{"compound": "beta-Si3N4", "space_group": "P63/m", "system": "interstitial Pt, charge -1, spin 1/2, about C3h symmetry, nucleus: N with 3 Si at 1.73 to 1.74 Å, 5.42 Å from the atom with the most spin, mean of 6 alike", "method": "HSE06 hybrid DFT", "remark": "this charge is never the stable one", "isotropic ¹⁴N hyperfine coupling a [MHz]": 0.96, "axial ¹⁴N hyperfine coupling b (A∥ = a + 2b) [MHz]": 0.11, "quadrupole coupling eQVzz/h of ¹⁴N [MHz]": -2.41, "field-gradient asymmetry η": 0.08, "net spin on the atom (in its Voronoi cell) [electrons]": 0.002, "net p spin on the atom (in its PAW sphere) [electrons]": 0.001}
{"compound": "amorphous-phase InGaZnO4", "system": "O atom (bonded to 1 In and 2 Ga; to 1 In, 1 Ga and 1 Zn without the defect; 2.71 Å from the defect) at interstitial H (charge -1; as H on metal; nearest metals Zn at 1.7 Å, In at 1.9 Å, Zn at 2.6 Å, Zn at 3.4 Å and Ga at 3.4 Å)", "method": "r2SCAN meta-GGA", "remark": "such values missed their lab check; a learned potential made the glass; usually not the lowest form at this charge", "quadrupole coupling C_Q of ¹⁷O [MHz]": 3.86, "field-gradient asymmetry η": 0.52}
{"compound": "amorphous HfO2 (6.7 F nm⁻²)", "system": "reaction Hf* + CO(g) → Hf(CO)* at a top Hf atom (originally bonded to 5 F and 1 O), 1.19 nm² supercell", "method": "rev-vdW-DF2//r²SCAN+rVV10", "remark": "not checked against measurements; a state may be metastable; one patch of a glass that a learned potential made; the surface is metastable, as it has a lower form", "reaction energy of the ligand's uptake [eV]": -0.20}
{"compound": "one Ar atom on free-standing pristine monolayer h-BN", "system": "at the transition state for passing through", "method": "r²SCAN+rVV10", "remark": "bonds of the sheet break open", "distance from the sheet's mid-plane [Å]": 0.39, "Bader charge of Ar [e]": -0.03, "shortest distance from the guest Ar to the sheet's B [Å]": 1.87, "widening of the opening (mean in-plane move of the nearest atoms away from the guest) [Å]": 0.31, "largest displacement of an atom of the sheet [Å]": 2.80, "deformation energy of the sheet [eV]": 11.86}
{"compound": "Mn at the (11-23)[1-100] symmetric tilt grain boundary in hcp Ru", "system": "Ru-site substitution, solute areal density 3.63 nm⁻²", "method": "LDA + Landauer transport", "remark": "the same calculation in r2SCAN missed its lab check on pure metals' clean boundaries; what a magnetic solute adds depends strongly on the functional; may not be converged", "specific resistance added to the clean boundary's [fΩ m²]": -0.020, "specific resistance [fΩ m²]": 0.624, "mean electron reflection probability [%]": 52.0, "Landauer conductance per area [×10¹⁵ S/m²]": 0.8337}
{"compound": "amorphous Al2O3 with 7.2 OH per nm²", "system": "reaction [C6H6N]* + Ru(EtCp)2 → EtCp* + [C6H6N]Ru(EtCp) (Ru(EtCp)2 = bis(ethylcyclopentadienyl)ruthenium) at a full inhibitor layer of aniline (bound by aniline + OH* → C6H6N* + H2O; 4.5 per nm²), 1.11 nm² cell, gas at 10 Pa", "method": "transition-state theory on optB88-vdW//r²SCAN+rVV10", "remark": "not checked against measurements; a surface atom is drawn up, over an unknown barrier; an inhibitor lifts off the surface, over an unknown barrier; from a constrained structure, not a true saddle; one patch of a glass that a learned potential made; the final products' energy is unknown; the slab has a lower form; with estimated vibrations", "log10 of the net rate per site in s⁻¹, ignoring competing reactions (150 °C)": -61.3, "log10 of the net rate per site in s⁻¹, ignoring competing reactions (250 °C)": -50.1, "log10 of the net rate per site in s⁻¹, ignoring competing reactions (350 °C)": -42.4}
{"compound": "low quartz (silica)", "system": "F–F complex (F_{O}–F_{O}), charge -1, spin 1/2, about C1 symmetry, nucleus: F with 1 Si at 1.58 Å, part of the defect, 3.09 Å from the atom with the most spin", "method": "r²SCAN on HSE06 geometries", "remark": "this charge is never the stable one", "net spin on the atom (in its Voronoi cell) [electrons]": 0.000}
{"compound": "HF2⁻-induced splitting of Al(OH)F(H2O)-OAl(OH)2(H2O) (Al2O3 model cluster) at its Al–O bond under aqueous conditions", "system": "3 extra explicit H2O, [etchant] = 1 M, incoming ligand coordinates to the metal first", "method": "ωB97M-V/SMD//B3LYP-D4", "remark": "this method missed its lab check; includes the metal's uptake of water; the metal may hold too few waters; forms with a further bridge, which can be much lower, were left out", "electronic energy of the product complex relative to the separated reactants [kJ/mol]": -149.4}